We ran G0W0@ωB97X-D3(BJ)//ωB97X-D3(BJ) on gaseous CrMe (name: methylchromium) (remark: not checked against measurements) and found that its IE of occupied level 1, numbered from the top with degenerate levels merged is 7.3 eV, its IE of occupied level 2, numbered from the top with degenerate levels merged is 8.3 eV, its IE of occupied level 3, numbered from the top with degenerate levels merged is 8.8 eV, its IE of occupied level 4, numbered from the top with degenerate levels merged is 9.2 eV, its IE of occupied level 5, numbered from the top with degenerate levels merged is 12.9 eV and its IE of occupied level 6, numbered from the top with degenerate levels merged is 20.7 eV.
When gaseous SnMe2(OH)2 (name: dihydroxodimethyltin) is calculated with G0W0@ωB97X-D3(BJ)//ωB97X-D3(BJ), the IE of occupied level 1, numbered from the top with degenerate levels merged is 10.6 eV.
When gaseous BCl2(OtBu) (name: (tert-butoxy)dichloroborane) is calculated with G0W0@ωB97X-D3(BJ)//ωB97X-D3(BJ), the IE of occupied level 1, numbered from the top with degenerate levels merged is 11.2 eV, the IE of occupied level 2, numbered from the top with degenerate levels merged is 11.4 eV, the IE of occupied level 3, numbered from the top with degenerate levels merged is 11.8 eV, the IE of occupied level 4, numbered from the top with degenerate levels merged is 11.9 eV, the IE of occupied level 5, numbered from the top with degenerate levels merged is 12.3 eV and the IE of occupied level 6, numbered from the top with degenerate levels merged is 12.8 eV.
When gaseous PtCpMe3 (name: (cyclopentadienyl)trimethylplatinum) is calculated with G0W0@ωB97X-D3(BJ)//ωB97X-D3(BJ) (remark: not checked against measurements), the IE of occupied level 1, numbered from the top with degenerate levels merged is 8.1 eV, the IE of occupied level 2, numbered from the top with degenerate levels merged is 9.3 eV, the IE of occupied level 3, numbered from the top with degenerate levels merged is 10.0 eV, the IE of occupied level 4, numbered from the top with degenerate levels merged is 10.5 eV, the IE of occupied level 5, numbered from the top with degenerate levels merged is 11.9 eV and the IE of occupied level 6, numbered from the top with degenerate levels merged is 12.9 eV.
When gaseous IrO4 (name: iridium tetroxide) is calculated with G0W0@ωB97X-D3(BJ)//ωB97X-D3(BJ) (remark: not checked against measurements), the IE of occupied level 1, numbered from the top with degenerate levels merged is 10.0 eV, the IE of occupied level 2, numbered from the top with degenerate levels merged is 12.4 eV, the IE of occupied level 3, numbered from the top with degenerate levels merged is 12.7 eV, the IE of occupied level 4, numbered from the top with degenerate levels merged is 13.2 eV, the IE of occupied level 5, numbered from the top with degenerate levels merged is 13.7 eV and the IE of occupied level 6, numbered from the top with degenerate levels merged is 14.0 eV.
When gaseous ScFCl2 (name: dichlorofluoroscandium) is calculated with G0W0@ωB97X-D3(BJ)//ωB97X-D3(BJ) (remark: not checked against measurements), the IE of occupied level 1, numbered from the top with degenerate levels merged is 12.0 eV, the IE of occupied level 2, numbered from the top with degenerate levels merged is 12.3 eV, the IE of occupied level 3, numbered from the top with degenerate levels merged is 12.8 eV, the IE of occupied level 4, numbered from the top with degenerate levels merged is 13.3 eV, the IE of occupied level 5, numbered from the top with degenerate levels merged is 15.2 eV and the IE of occupied level 6, numbered from the top with degenerate levels merged is 15.6 eV.
We ran G0W0@ωB97X-D3(BJ)//ωB97X-D3(BJ) on gaseous Si(vinyl) (name: vinylsilicon) (remark: not checked against measurements) and found that its IE of occupied level 1, numbered from the top with degenerate levels merged is 7.1 eV, its IE of occupied level 2, numbered from the top with degenerate levels merged is 9.8 eV, its IE of occupied level 3, numbered from the top with degenerate levels merged is 10.1 eV, its IE of occupied level 4, numbered from the top with degenerate levels merged is 10.4 eV, its IE of occupied level 5, numbered from the top with degenerate levels merged is 10.9 eV and its IE of occupied level 6, numbered from the top with degenerate levels merged is 13.4 eV.
We ran G0W0@ωB97X-D3(BJ)//ωB97X-D3(BJ) on gaseous Be(OH) (name: hydroxoberyllium) (remark: not checked against measurements) and found that its IE of occupied level 1, numbered from the top with degenerate levels merged is 8.4 eV, its IE of occupied level 2, numbered from the top with degenerate levels merged is 12.6 eV, its IE of occupied level 3, numbered from the top with degenerate levels merged is 13.0 eV, its IE of occupied level 4, numbered from the top with degenerate levels merged is 18.1 eV and its IE of occupied level 5, numbered from the top with degenerate levels merged is 30.9 eV.
We ran G0W0@ωB97X-D3(BJ)//ωB97X-D3(BJ) on gaseous SiH2(NH2)2 (name: diaminosilane) and found that its IE of occupied level 1, numbered from the top with degenerate levels merged is 9.9 eV, its IE of occupied level 2, numbered from the top with degenerate levels merged is 10.2 eV, its IE of occupied level 3, numbered from the top with degenerate levels merged is 12.4 eV, its IE of occupied level 4, numbered from the top with degenerate levels merged is 13.6 eV, its IE of occupied level 5, numbered from the top with degenerate levels merged is 14.4 eV and its IE of occupied level 6, numbered from the top with degenerate levels merged is 16.9 eV.
We ran G0W0@ωB97X-D3(BJ)//ωB97X-D3(BJ) on gaseous ZrCl3(NC4H8) (name: trichloro(pyrrolidino)zirconium) (remark: not checked against measurements) and found that its IE of occupied level 1, numbered from the top with degenerate levels merged is 9.4 eV, its IE of occupied level 2, numbered from the top with degenerate levels merged is 11.5 eV, its IE of occupied level 3, numbered from the top with degenerate levels merged is 11.6 eV, its IE of occupied level 4, numbered from the top with degenerate levels merged is 11.8 eV, its IE of occupied level 5, numbered from the top with degenerate levels merged is 11.9 eV and its IE of occupied level 6, numbered from the top with degenerate levels merged is 12.3 eV.
We ran G0W0@ωB97X-D3(BJ)//ωB97X-D3(BJ) on gaseous MnF4 (name: manganese tetrafluoride) (remark: not checked against measurements) and found that its IE of occupied level 1, numbered from the top with degenerate levels merged is 13.1 eV, its IE of occupied level 2, numbered from the top with degenerate levels merged is 14.1 eV, its IE of occupied level 3, numbered from the top with degenerate levels merged is 15.3 eV, its IE of occupied level 4, numbered from the top with degenerate levels merged is 15.7 eV, its IE of occupied level 5, numbered from the top with degenerate levels merged is 15.8 eV and its IE of occupied level 6, numbered from the top with degenerate levels merged is 16.3 eV.
When gaseous RuHCl3 (name: trichlorohydridoruthenium) is calculated with G0W0@ωB97X-D3(BJ)//ωB97X-D3(BJ) (remark: not checked against measurements; a ground state's spin is unsure), the IE of occupied level 1, numbered from the top with degenerate levels merged is 9.8 eV, the IE of occupied level 2, numbered from the top with degenerate levels merged is 11.9 eV, the IE of occupied level 3, numbered from the top with degenerate levels merged is 12.6 eV, the IE of occupied level 4, numbered from the top with degenerate levels merged is 13.3 eV, the IE of occupied level 5, numbered from the top with degenerate levels merged is 13.4 eV and the IE of occupied level 6, numbered from the top with degenerate levels merged is 14.4 eV.